Calculations on vanadium iridium nitride (V₃IrN) (Pm-3m, cubic) with DFT (PBEsol) (remark: without LO-TO splitting) yield a highest phonon wavenumber at q = 0 (without LO–TO splitting) of 741 cm-1.

Calculations on indium aluminum oxide (In₆Al₂O) (Fm-3m, cubic) (on the lattice of Y6Al2O) with HSE12s yield a calculated E_gap of 0.0 eV.

With PBEsol+DMFT, we obtain for RhPtAl2 (Fm-3m) a largest local d moment surviving at long times in the paramagnet of 0.125 μ_B, a maximum instantaneous local moment of a d shell of 1.107 μ_B and a quasiparticle mass enhancement 1/Z of 1.088.

Calculations on Ti₃Al intermetallic (P6₃/mmc, hexagonal) (+1.2% biaxial strain in the (10-10) plane) with r2SCAN meta-GGA yield a calculated E_gap of 0.0 eV. Experimentally, unstrained Ti3Al (P63/mmc) has a band gap of 0 eV (metallic, no gap).

With MACE-MPA-0 (machine-learned potential), we obtain for LaLuCu2O6 (R32) a heat of formation of -2.1 eV/atom.

Calculations on Y₃Ru₂Au intermetallic (P4/mmm, tetragonal) with DFT (PBEsol) yield a bulk modulus K of 113 GPa.

Calculations on barium indium oxide (BaIn₂O₄) (P2₁/m, monoclinic) (+1.6% biaxial strain in the (100) plane) with DFT (PBEsol) yield an elastic strain energy of 4.250 meV/atom and a mean in-plane stress σ∥ (positive = tensile) of 2.843 GPa.

With r2SCAN meta-GGA, we obtain for Mn2B (I4/mcm) (+3% biaxial strain in the (001) plane, other dimensions held) a DOS within ~0.2 eV of EF of 0.828 states/eV per atom, an elastic strain energy of 35.78 meV/atom and a mean in-plane stress σ∥ (positive = tensile) of 21.37 GPa.

Calculations on ordered MgSe₀.₁₂₅Te₀.₈₇₅ (R3m, rhombohedral) with DFT (PBEsol) yield an average volume per atom of 32 Å^3/atom.

Calculations on VRuCoSi3 (Pmm2) with r2SCAN meta-GGA yield a DOS within ~0.2 eV of EF of 0.495 states/eV per atom.

Calculations on Au (R-3m) with r2SCAN meta-GGA yield a DOS within ~0.2 eV of EF of 0.276 states/eV per atom and a mean Fermi speed of 13.68 10⁵ m/s.

With HSE06 hybrid DFT, we obtain for WRhPtPd intermetallic (P4mm, tetragonal) a DOS within ~0.4 eV of EF of 0.568 states/eV per atom.